Calculated properties

formula & system & theory & remark & energy of the molecule beside the bond before it reacts (relative to the free gas and the empty glass) [eV] \\
\hline
HfSiO$_{4}$ (amorphous) & reaction Hf-O + H2S → Hf-SH + H-O of one molecule with one Hf-O bond, single site chosen for low TS energy, bond length: 2 Å, attacked Hf coordination: 6 O, leaving O coordination: 1 Si + 1 Hf, bond angle at that O: 164° & r2SCAN+rVV10 & not checked against measurements; a learned potential made the glass; other bonds change too; the search is unsure in glasses with a metal & -1.07 \\
F-doped silicon oxide (SiOF) with 7 at.% F (amorphous Si$_{36}$F$_{8}$O$_{68}$ model) & reaction Si-F + H2S → Si-SH + HF of one molecule with one Si-F bond, for one representative 1.58 Å bond, attacked Si with Si–F 1.58 Å and Si–O 1.61, 1.61 and 1.61 Å, leaving F bonded to 1 Si & r2SCAN+rVV10 & not checked against measurements; the glass is a bond-switching model & 0.73 \\
CaMgSi$_{2}$O$_{6}$ (amorphous) & reaction Si-O + NH3 → Si-NH2 + H-O of one molecule with one Si-O bond, at one typical 1.68 Å bond of the attacked SiO4 unit, leaving O shared by 2 Si and 1 Mg, its other bonds at 96° and 126° to this one & PBE0-D3(BJ) on r2SCAN+rVV10 geometries & not checked against measurements; a learned potential made the glass; other bonds change too; the search is unsure in glasses with a metal; includes a lasting rearrangement of the glass & 0.99 \\
silicon-rich a-SiN:H ([H] = 13 at.%, cell composition Si$_{52}$N$_{56}$H$_{16}$) & reaction Si-N + HBr → Si-Br + H-N of one molecule with one Si-N bond, Si bonded to 3 N and 1 Si is attacked and N bonded to 3 Si leaves, its back bonds at 103° and 113° to the one 1.78 Å bond chosen for a low TS & PBE0-D3(BJ) on r2SCAN+rVV10 geometries & not checked against measurements; the glass is a bond-switching model & -0.50 \\
Nb$_{2}$O$_{5}$ (amorphous) & reaction Nb-O + H2S → Nb-SH + H-O of one molecule with one Nb-O bond, one bond selected for low E$_{TS}$, r = 3.39 Å, CN(attacked Nb) = 5 O, CN(leaving O) = 2 Nb, θ(Nb–O–Nb) = 113° and 134° relative to the bond & r2SCAN on r2SCAN+rVV10 geometries & not checked against measurements; a learned potential made the glass; other bonds change too; the search is unsure in glasses with a metal; counted from a lower form of the glass & 0.13 \\
amorphous TeO2 & reaction Te-O + H2O → Te-OH + H-O of one molecule with one Te-O bond, at one 2.02 Å bond picked as typical, with the attacked Te bonded to 4 O, and the leaving O to 2 Te at an angle of 119° to the bond & PBE0-D3(BJ) on r2SCAN+rVV10 geometries & not checked against measurements; a learned potential made the glass & 0.05 \\
porous organosilicate glass (SiCOH) with a CH3:Si ratio of 2:3 (Si$_{27}$C$_{18}$O$_{45}$H$_{54}$ model) & reaction Si-O + CH3OH → Si-OCH3 + H-O of one molecule with one Si-O bond, for a single site chosen for its low-energy product, bond length 1.63 Å, the Si under attack bound to 3 O and 1 C and the departing O to 2 Si at 138° to that bond & PBE0-D3(BJ) on r2SCAN+rVV10 geometries & not checked against measurements; the glass is a bond-switching model & -0.40 \\
Na$_{2}$Si$_{2}$O$_{5}$ (amorphous) & reaction Si-O + HF → Si-F + H-O of one molecule with one Si-O bond, single site picked for low TS energy, d(Si–O) = 1.57 Å, attacked Si coordination 4 O, leaving O coordination 1 Si + 3 Na, angles to the bond at that O = 94°, 99°, 127° & rev-vdW-DF2 on r2SCAN+rVV10 geometries & not checked against measurements; a learned potential made the glass; other bonds change too; the search is unsure in glasses with a metal & -0.74 \\